DFT results

orthorhombic GeSiO4 (100) in Pmn21, t_film = 7.0 Å; HSE06@PBE; ionization energy: 8.3 eV
TaNbC2 in P-6m2, (11-20) surface, 3.7 Å film; PBEsol+SOC; workfunction: 4.0 eV
In4GaPAs4 in I-4m2; GGA-PBEsol; bulk modulus B_0: 60 GPa
monoclinic iron platinum silicide FePtSi2 (001) in P21, t_film = 14.0 Å; r²SCAN (remark: doubtful); workfunction: 4.9 eV
Cs2NaLiH4O4 in Cm; GGA-PBEsol; formation energy: -1.4 eV/atom
MnFe2Co in Imm2, (010) surface, 8.1 Å film; GGA-PBE; specific surface energy: 2.4 J m⁻²
W2SSe2Te in Cm, sheet, 2 layers; LDA; electron band mass: 0.45 mₑ
Ag2Ta8O21 in C2/m, neutral O vacancy (site 1 of 8), 31-atom cell; HSE06@PBE; calculated widest gap in the density of states around E_F: 2.104 eV; calculated energy gap between occupied and unoccupied states: 2.104 eV
orthorhombic Mn4Se3Te in Amm2, two-dimensional (2D) nanosheet, 2-layer slab; PBE+D3(BJ); DOS within ~0.2 eV of E_F: 0.546 states/eV per atom; electron spin polarization in an energy window around E_F: 43.71 %; max. atomic spin moment m_s: 1.596 μB
CaHgF4 in Cmmm, (100) surface, 10.9 Å film; rSCAN; calculated minimum vertical band gap: 2.471 eV
monoclinic zirconium tin sulfide ZrSnS4 in C2/m, two-dimensional (2D) nanosheet, 2-layer slab; LDA (remark: doubtful); workfunction: 6.6 eV
orthorhombic magnesium germanium nitride (100), t_film = 8.2 Å; LDA; E_vac − E_CBM: 3.7 eV
orthorhombic tridymite (silicon dioxide) in C2221, (110) surface plane, t_film = 4.4 Å; PBE+D3(BJ) (remark: doubtful: it includes the strain energy of another functional's geometry); specific surface energy: 0.6 J m⁻²; vs measured: SiO2 (phase not stated): mean surface energy 0.2577 J/m² (powder, filler surface in air, sum of dispersion and polar components, gravimetric wetting measurement)
orthorhombic yttrium scandium nitride YSc4N5 in Immm; r²SCAN; cell length a: 3.241 Å; b-axis lattice constant: 4.608 Å; lattice parameter c: 16.25 Å
zinc-blende MgSe in F-43m, (110) surface, 8.4 Å film; GGA-PBEsol; mean nearest-neighbour distance: 2.517 Å; slab thickness between the outermost nuclei: 6.630 Å; shortest nearest-neighbor distance: 2.500 Å
tetragonal platinum palladium silicide PtPdSi in I-4m2, cobalt substituting for palladium, substitution level 1/8; GGA-PBEsol; DOS within ~0.4 eV of E_F: 0.373 states/eV per atom
orthorhombic MgCoGeO4 in Imma, sodium substituting for magnesium, substitution level 1/4; GGA-PBE (remark: doubtful); calculated widest gap in the density of states around E_F: 0.554 eV
hexagonal tungsten silicide (0001) in P6422, t_film = 4.4 Å; GGA-PBE; mean nearest-neighbour distance: 2.542 Å; slab thickness between the outermost nuclei: 2.388 Å; shortest nearest-neighbor distance: 2.542 Å
orthorhombic calcium diiodide in Pnnm, neutral interstitial calcium, 24-atom simulation cell, Ca-rich chemical potentials; AM05; defect formation energy: 1.2 eV
stannite copper zinc tin sulfide, neutral interstitial sulfur, pure-element reservoirs, 32-atom supercell; MACE-MPA-0+D3(BJ) (machine-learned potential); defect formation energy: 1.8 eV
rhombohedral PtCoOSe in R3m; SevenNet-l3i5 (machine-learned potential); shear modulus (VRH average): 28.66 GPa; E_Hill: 77.54 GPa; elastic modulus C11: 70.73 GPa; elastic modulus C12: 44.39 GPa; elastic modulus C13: 74.63 GPa; elastic modulus C33: 539.0 GPa
orthorhombic silver aluminum oxide (010), t_film = 3.4 Å; LAK; E_vac − E_CBM: 4.4 eV
body-centered cubic gold (110), t_film = 11.5 Å; r²SCAN; DOS within ~0.2 eV of E_F: 0.288 states/eV per atom
wurtzite cadmium(II) selenide (10-10) in P63mc, t_film = 15.2 Å; HSE; calculated E_g: 1.9 eV; vs measured: bulk CdSe (P63mc): band gap 1.8 eV (295 K)